Simulation summary

Compound; System; Theory; Remark; Result
4H-SiC(000-1)–WRh3 interface; -; r²SCAN with HSE06 band edges; this method failed its lab check; "electron barrier 2.25 eV; hole barrier 0.89 eV"
MgO(100) (Fm-3m) covered by CuAl2(101) (I4/mcm); -; r²SCAN+rVV10; -; "shortest distance across 1.91 Å; interface dipole 2.39 eV"
1L-BiOI/Ni(111); -; r²SCAN+rVV10 with HSE06 band edges; this method failed a lab check: a barrier's change between two contacts, against spectra; hole barrier 2.618 eV
PdSe2(001) (Pbca)/Te(10-10) (P3121) heterojunction; -; r²SCAN+rVV10 with HSE06 band edges; -; valence offset (film less substrate) -0.40 eV
P63/mmc Ti3SiC2(0001) on R-3m KNdS2(0001); -; r²SCAN+rVV10; this method failed a lab check: work of separation; work of separation 0.36 J/m²
Pd3S(110) (Cmcm) covered by Sr2Ru3O10(110) (C2/m); -; r²SCAN+rVV10; -; "work of separation 1.63 J/m²; shortest distance across 2.00 Å; contact potential 0.26 eV"
Si(100) (Fd-3m)/SrN2O6(100) (Pa-3) heterojunction; -; r²SCAN+rVV10 with HSE06 band edges; -; "valence offset (film less substrate) 4.78 eV; conduction offset (film less substrate) 0.11 eV"
NiSi2(111) contact to Si(111) in the type-B epitaxial orientation, with phosphorus substituted for silicon at the interface; 1.95×10¹⁴ per cm²; HSE; "a lone dopant may differ; an idealized interface; the same calculation in r2SCAN failed its lab check"; "energy relative to the main interface site (in place of Si, in the interior of Si) 0.58 eV; energy relative to the main interface site (in place of Si, in the third atomic layer of Si) 0.29 eV; energy relative to the main interface site (in place of Si, in the second atomic layer of Si) 0.09 eV; energy relative to the main interface site (in place of Si, in the first atomic layer of Si) 0.00 eV; energy relative to the main interface site (in place of Si, in the interior of NiSi2) 0.85 eV"
InAs(110)–ZrGe2 interface; -; r²SCAN; -; interface energy 0.18 J/m²
P21/c LaTaO4(100) on Cmce P(010); -; r²SCAN+rVV10; -; "work of separation 0.45 J/m²; shortest distance across 2.79 Å; interface dipole 0.03 eV"
1L-PtS2/TiSe2; -; r²SCAN+rVV10 with HSE06 band edges; this method failed a lab check: a barrier's change between two contacts, against spectra; "electron barrier 1.209 eV; hole barrier 1.441 eV"
P-1 HfZrO4(001) [baddeleyite (001)] on Pnma SrCO3(101); -; r²SCAN+rVV10; -; "work of separation 1.02 J/m²; shortest distance across 2.24 Å; interface dipole 2.27 eV"
AlLu/a-Al2O3; -; r²SCAN with HSE06 band edges; "a learned potential made the glass; doubtful"; hole barrier 4.826 eV
F-43m AlP(110) on Fd-3m Ge(110), fit 3; -; r²SCAN+rVV10 with HSE06 band edges; this method missed its lab check; "valence offset (film less substrate) -1.88 eV; conduction offset (film less substrate) -0.28 eV"
I4/mmm TiAl3(001) on P4/mmm MnPt(110); -; r²SCAN+rVV10; -; "work of separation 4.83 J/m²; shortest distance across 2.59 Å; contact potential -0.37 eV"
Cu2SiSe3(010) (Cc) covered by TaSi2(10-10) (P6422); -; r²SCAN+rVV10; -; "shortest distance across 2.28 Å; interface dipole -1.07 eV"
AlN(10-10)–Ni3Sn4 interface; -; r²SCAN; -; interface energy 2.24 J/m²
Ga3PO7(11-20) (R3m) covered by MgTe2(100) (Pa-3); -; r²SCAN+rVV10; -; "work of separation 1.20 J/m²; shortest distance across 1.96 Å; interface dipole -0.17 eV"
CuAlTe2(001) (I-42d)/InAs(100) (F-43m) heterojunction, coincidence cell 2; -; HSE; not checked against measurements; "valence offset (film less substrate) 0.40 eV; conduction offset (film less substrate) 2.22 eV"
WRh3 on InAlP2(001); -; r²SCAN with HSE06 band edges; this method failed its lab check; "electron barrier 1.31 eV; hole barrier 0.92 eV"
ZrSiO4(110) (I41/amd) covered by Ag2F(10-10) (P-3m1); -; r²SCAN+rVV10; this method failed a lab check: work of separation; work of separation 1.22 J/m²
1L-GaTe/Ti2CCl2; -; r²SCAN+rVV10; -; "unrelaxed work of separation 0.227 J/m²; spacing 3.64 Å; work function of the contact 4.369 eV; change of vacuum level on adding the sheet 0.048 eV"
film of W(110) on S-terminated Ti2SC(0001); -; r²SCAN+rVV10; -; "work of separation 3.13 J/m²; work of adhesion (at most twice the metal's surface energy) 3.13 J/m²; contact angle 102 degrees; spacing 1.85 Å"
Nb(110) (Im-3m) covered by LaAlO3(110) (Pm-3m); -; r²SCAN+rVV10; "carriers leaked into the film; an idealized interface; this method failed its lab check"; "inverse interface capacitance with frozen ions -2.2 m²/F; added equivalent oxide thickness with frozen ions -0.8 Å"
Sc2S3(001) (Fddd)/InP(110) (F-43m) heterojunction; -; r²SCAN+rVV10 with HSE06 band edges; -; "valence offset (film less substrate) -0.65 eV; conduction offset (film less substrate) -0.10 eV"
ZnAl2Se4(001) (I-4) covered by Ni3Si(100) (Pm-3m); -; r²SCAN+rVV10; -; "shortest distance across 2.28 Å; interface dipole 0.25 eV"
film of Ti(0001) on SrF2(111); -; r²SCAN+rVV10; -; spacing 1.33 Å
a-Ga0.8Nb0.2O1.7 deposited on 4H-SiC; -; dielectric-dependent PBE0; a learned potential made the glass; theoretical insulator gap 5.406 eV
SiGe(100)–TiNi2Ga interface; -; r²SCAN with HSE06 band edges; this method failed its lab check; "electron barrier 0.48 eV; hole barrier 0.56 eV"
SrO(100) (Fm-3m)/Sb2Se3(100) (Pnma) heterojunction; -; r²SCAN+rVV10 with HSE06 band edges; -; "valence offset (film less substrate) -1.16 eV; conduction offset (film less substrate) 2.27 eV"
Ga2AsP(001)–Ti3Cu4 interface; -; r²SCAN with HSE06 band edges; this method failed its lab check; "electron barrier 0.83 eV; hole barrier 0.98 eV"
Im-3m Mo(110) on I-42d ZnSnSb2(110); -; r²SCAN+rVV10 with HSE06 band edges; this method failed a lab check: a barrier's change between two metals on one substrate; "electron barrier 0.14 eV; hole barrier 0.22 eV"